When the reaction HfH(cyclo[CCHCHCHCH])* → HfH* + cyclo[CCHCHCHCH]* on Hf/N-terminated HfN(100) is calculated with RPBE//rev-vdW-DF2 (remark: DFT didn't follow the whole path), the activation energy (Ea) relative to the adsorbed reactant state is 2.66 eV.

We ran r2SCAN ΔSCF on r2SCAN+rVV10 geometries on a Cl atom (in Cl3W; bonded to W) of reacted WCl5 (split into Cl3W (on Si) and 2 × Cl (on Si)) on bare Si(100), with buckled dimers (p(2×2)) (coverage 0.85 per nm²) (remark: not checked against measurements; other products may be lower) and found that its Cl 2p3/2 binding-energy shift excluding final-state relaxation, relative to Cl bound to H in gaseous HCl is 0.19 eV.

When the C–vacancy complex (C_Al–V_O) in α-Al2O3 (No. 167) (net spin moment: 0 μB for charge +1, 1 μB for charge 0, metastable defect configuration for charge +1) is calculated with DD-r2SCAN (remark: it has rearranged away from the named sites; one charge is never the lowest (negative U); such values missed their lab check), the emission linewidth at 0 K for electron capture by the +1 charge state is 0.89 eV and the emission bandwidth at 0 K for hole capture by a center of charge 0 is 0.87 eV.

We ran r2SCAN meta-GGA on an O atom (bonded to 1 In and 2 Ga; 3.79 Å from the defect) at interstitial H (charge -1; as H on metal; nearest metals Zn at 1.6 Å, Ga at 1.8 Å, In at 3.1 Å, In at 3.3 Å and In at 3.3 Å) in a-InGaZnO (In:Ga:Zn = 3:1:1) (remark: not checked against measurements; a learned potential made the glass; usually not the lowest form at this charge; without the cell's charged background, about 0.2 eV higher per unit of positive charge; with the core hole its sign may differ) and found that its initial-state oxygen 1s core-electron binding energy minus its mean value in the film without defects is -0.02 eV and its O 1s BE shift (initial state only, same atom, defective minus pristine) is -0.04 eV.

When the band of the bend of GeH bonded to three Ge (2 modes per cell) at the reacting site after the step SiH3CH3(g) → SiH2CH3* + H* (at the two atoms of one dimer (bare Ge and bare Ge)) on adsorbate-free Ge(001)-(2x1) (slab model with a cell area of 2.6 nm²) is calculated with r2SCAN+rVV10 (remark: not checked against measurements; the product may have lower forms), the absolute IR intensity A per cell (E-field perpendicular to the surface) is 0.4 km/mol.

We ran LAK ΔSCF on r2SCAN geometries on a Ga atom (with a share of the trapped electrons; neighbours O at 1.84, 1.87 and 1.90 Å; nearest metal In at 2.65 Å; 1.56 Å from the defect) at an O vacancy with one H 2.6 Å away (charge -1; as H on metal; the missing O was bonded to 1 In, 1 Ga and 2 Zn; the metals nearest to the vacant site are Ga at 1.6 Å, In at 1.7 Å, Zn at 2.2 Å, Zn at 2.3 Å and Zn at 3.6 Å) in a-InGaZnO (In:Ga:Zn = 2:1:1) (remark: not checked against measurements; a learned potential made the glass; metals trap two of the electrons, and in HSE06 such forms are almost never as stable as charge +1; without the cell's charged background, about 0.2 eV higher per unit of positive charge) and found that its Ga 2p core-level binding energy shift relative to the Ga average in the defect-free film is -0.56 eV.

We ran r2SCAN+rVV10 on a Sb atom (in C3H9ClSbSeSi; bonded to Cl and Se, and to O of the surface) of the adsorbed product of the step O-SbCl2* + Se(SiMe3)2 → O-SbCl(Se(SiMe3))* + SiMe3Cl (earlier: SbCl3 binds at O-H and loses Cl as HCl) on low-cristobalite SiO2 (101) facet terminated by single silanols at 4.9/nm² (surface coverage 0.61 nm⁻²) (remark: the product may have lower forms) and found that its d_Sb-Cl is 2.42 Å, its d_Sb-Se is 2.56 Å, its d(Sb–O_surf) is 1.96 Å and its vertical distance above the highest heavy atom of the adsorbate-free surface is 1.2 Å.

When Bi replacing La (Bi_La) in hexagonal La2O3 (No. 164) (charge +2, on the O site with 4 La at 2.37 to 2.45 Å, atom: O with 1 Bi at 2.21 Å and 5 La at 2.65 to 3.25 Å, 2.2 Å from the defect) is calculated with PBEsol ΔSCF on r2SCAN geometries (remark: such values missed their lab check), the O 1s binding energy shift with respect to the corresponding site in the pristine bulk is 0.83 eV and the O 1s core-level shift with respect to the site-averaged pristine bulk value is 0.57 eV.

We ran DD-r2SCAN on the C–vacancy complex (C_Si–V_N) in β-Si3N4 (N site in a shell of 3 Si, mean radius 1.73 Å, charge states +1 and 0 with net moments of 0 μB and 1 μB respectively) (remark: other motions may carry the capture; such barriers missed their lab check, and real ones can be far lower) and found that its Marcus barrier for electron capture in charge state +1 is 1.20 eV.

We ran r2SCAN+rVV10 on ZrCl4 adsorbed on bare amorphous HfO2 (coverage 0.84 per nm², intact) (remark: partly dissociated, with a bond stretched by over 18%; one small patch, and a learned potential made the glass; at best metastable, as a reacted form is lower in r2SCAN+rVV10) and found that its shortest bond length between an Cl atom of the adsorbate and an Hf atom of the surface is 2.44 Å, its shortest bond length between an Zr atom of the adsorbate and an O atom of the surface is 2.04 Å and its maximum change in Zr–Cl bond length upon adsorption is 0.523 Å.

We ran ωB97M-V//r2SCAN+rVV10 on MoF6 adsorbed on bare bixbyite-structured Y2O3(111) (molecular adsorption, coverage 0.52 nm⁻²) (remark: not checked against measurements; at best metastable, as a reacted form is lower in r2SCAN+rVV10) and found that its adsorption energy, negative when adsorption is favourable is -3.33 eV.

We ran HSE06 on r2SCAN geometries on F_N at an (a+c)-type threading mixed dislocation in hexagonal GaN (No. 186) (1/3⟨11-23⟩(1-100) slip system, dislocation line along [0001], lowest-energy core configuration found, 1 defect per 10.4 Å of dislocation length) (remark: the same calculation in r2SCAN missed its lab check in Si; may not be converged with the cell's size) and found that its segregation energy to the dislocation for charge state +2, sign chosen so that positive means attraction is 2.62 eV and its segregation energy to the dislocation for charge state 0, sign chosen so that positive means attraction is 4.39 eV.